Computed values

- gaseous RhCp(PMe3), name: (cyclopentadienyl)(trimethylphosphine)rhodium: binary-encounter-Bethe (BEB) theory on Hartree-Fock orbitals with an ωB97M-V threshold (remark: not checked against measurements; Hartree-Fock's electronic state may differ from DFT's; a ground state's spin is unsure) total ionization cross section at an incident electron energy of 8 eV 0.553 Å², total ionization cross section at an incident electron energy of 10 eV 1.63 Å², total ionization cross section at an incident electron energy of 12 eV 3.10 Å², total ionization cross section at an incident electron energy of 15 eV 5.83 Å², total ionization cross section at an incident electron energy of 20 eV 11.9 Å², total ionization cross section at an incident electron energy of 30 eV 20.7 Å²
- an adatom of Pd on free-standing monolayer h-BN: rev-vdW-DF2 (remark: the electrons may not be bound; such values missed their lab check) E(0/1-) - E_VBM 4.04 eV, ε(0/-1) vs. vacuum -1.93 eV
- m-HfO2, lanthanum replacing hafnium adjacent to an oxygen vacancy, O site, CN = 3 (Hf), d_avg = 2.08 Å, M = 0 μB (q = -1), 1 μB (q = -2): hybrid DFT (HSE06) configuration coordinate displacement ΔQ for the -1/-2 transition 2.09 amu^½ Å, largest atomic displacement between the -1 and -2 charge states 0.10 Å
- ZnSe in F-43m, APB on (110), electron-doped to 2×10²⁰ free carriers/cm³, after lateral sliding from ideal registry: HSE06 on r²SCAN geometries (remark: not checked against measurements; the cell has little or no gap) fault energy per unit area 1941 mJ/m²
- underdense amorphous InGaZnO4 of density 5.53 g/cm³, O atom (bonded to 1 In, 1 Ga and 2 Zn; 3.91 Å from the defect) at an O vacancy (charge +2; the missing O was bonded to 3 Ga and 1 Zn; nearest metals Ga at 2.1 Å, Zn at 2.3 Å, Ga at 2.4 Å, Ga at 2.4 Å and Ga at 3.1 Å): LAK on r²SCAN geometries (remark: such values missed their lab check; a learned potential made the glass) ¹⁷O quadrupole coupling C_Q (eQV_zz/h) -1.86 MHz
- Ge in P63/mmc, Ge-site Sb substitution at the I3 (T2) fault lying in the (0001) plane, defect charge of +1: r²SCAN (VASP) Bader charge on Sb at the site closest to the fault plane 0.0 e, d_min(Sb–Ge) at the site closest to the fault plane 2.629 Å, Sb off-site displacement (site nearest the fault plane) 0.00 Å, Bader charge of Sb far from the fault 0.0 e, shortest Sb–Ge bond length far from the fault 2.630 Å, Sb off-site displacement (far from the fault plane) 0.01 Å
- surface reaction CH3NCH2* → CH3NCH* + H* on the Si-terminated IrSi(011) surface (axes b < a < c): r²SCAN+rVV10//rev-vdW-DF2 (remark: the same calculation in rev-vdW-DF2 missed its lab check) barrier height from the adsorbed reactant to the transition state 0.39 eV, saddle-point energy with respect to the gaseous reactant -1.61 eV
- Ti(NH)Br4* → Ti(NH)Br3* + Br* on N/Ti-terminated TiN(100): optB88-vdW//rev-vdW-DF2 (remark: this method puts whole depositions too far uphill) energy of reaction with all species adsorbed separately -0.90 eV